First-principles data

Sc6Ta2C7 in Fm-3m; r²SCAN; V/N 12.8 A^3/atom
Hf<sub>3</sub>N<sub>8</sub>Sc<sub>4</sub>W in R-3m; GGA-PBEsol; ΔH<sub>f</sub> -1.85 eV/atom
(101) Cu<sub>2</sub>Si<sub>2</sub>Tb surface in I4/mmm; r²SCAN; specific surface energy 1.71 J/m²
AgF<sub>10</sub>Y<sub>3</sub> in Fm-3m; r²SCAN; ΔH<sub>f</sub> -3.98 eV/atom
IrPd<sub>3</sub>Pt<sub>4</sub>Si<sub>4</sub> in P-43m; OFR2; V/N 15.1 A^3/atom
AlN<sub>10</sub>OSi<sub>5</sub>Y<sub>3</sub> in P2; r2SCAN0; calculated smallest direct gap 5.38 eV; calculated SOC-corrected band gap 5.29 eV; volumetric mass density 4.13 g/cc; ΔE vs. competing phases 119 meV/atom
BiCu2SbS4 in Pmn21, (100) surface; r2SCAN+D4; specific surface energy 0.49 J/m²
perovskite LaO<sub>3</sub>Rh; the study of doping limits (r2SCAN, against HSE06's band edges); CBM energy minus n-type Fermi-level pinning energy 0.45 eV; p-type pinning energy relative to the VBM -1.36 eV; lower of the n-type and p-type doping limits -1.36 eV
Ag<sub>6</sub>Hg<sub>3</sub>In<sub>2</sub> in P-3; r²SCAN; V/N 20.5 A^3/atom
Al<sub>20</sub>Ga<sub>3</sub>Hf<sub>2</sub>Nb<sub>5</sub> in Cmmm; r²SCAN; V/N 16.1 A^3/atom
Bi<sub>8</sub>O<sub>19</sub>Sr<sub>8</sub> in P2<sub>1</sub>/m; r2SCANh; calculated band-gap energy 1.98 eV
Bi2OS2 in P4/nmm; r2SCAN+D4; compression modulus 70 GPa
Al<sub>31</sub>FeO<sub>48</sub> in P1; r²SCAN; volumetric mass density 4.12 g/cc; ΔE vs. competing phases 106 meV/atom; cohesive energy of the solid 6.31 eV/atom
(110) cubic perovskite O<sub>3</sub>SrV surface; r²SCAN; work function Φ 4.14 eV
Al<sub>2</sub>GaV in I4/mmm; r2SCAN+rVV10; compression modulus 135 GPa
La<sub>2</sub>Mo<sub>2</sub>O<sub>7</sub> in Pnnm; r2SCAN+U; calculated smallest direct gap 1.23 eV; calculated SOC-corrected band gap 1.20 eV